Simulation summary

formula & case & functional & result \\
\hline
second intermediate in the aqueous cleavage of the Zr-O bond of Zr(OH)3-OZr(OH)3 (a cluster model of ZrO2) by two HF & 3 further explicit waters, etchant at 1 mol/L, its parts already together, a path on which the metal first binds the new group; at this point: with the bond whole and a new group other than water on the metal & B3LYP-D4/C-PCM & Zr(central)–O(leaving) bond length 2.169 Å \\
fifth transition state in the aqueous cleavage of the Zr-O bond of Zr(OH)3-OZr(OH)3 (a cluster model of ZrO2) by H3PO4 & 3 further explicit waters, etchant at 1 mol/L, a path on which the metal first binds the new group; at this point: Zr-O breaks & B3LYP-D4/C-PCM & Zr(central)–O(leaving) bond length 3.106 Å; imaginary frequency (absolute value) 109 cm^-1 \\